Simulation summary

Crystal  System  Method  Remark  Oxygen-hydrogen distance in the activated complex (bond being broken) [Å]  r(H···O) of the newly forming bond in the transition structure [Å]  TS imaginary mode frequency with a frozen slab (absolute value) [cm^-1]  net adsorbate charge at the transition state from Bader analysis [e]  Zero-point energy correction to the forward activation energy [eV]
the reaction H2O* + O* → 2 OH* on Mo(110) precovered with 10.7 O per nm²  1.12 nm² cell  rev-vdW-DF2  the layer has a lower arrangement that the search missed  1.25  1.21  1146  -1.04  -0.11